Ta₄AuC₂As in P-6m2, no. 187 by r2SCAN+SOC (remark: doubtful: it includes the strain energy of another functional's geometry) -> E_f -0.60 eV/atom